## B3N2As in #119, +1.5% uniaxial strain along [110]
DFT-r2SCAN results
mean transverse strain ε_trans: -0.264 %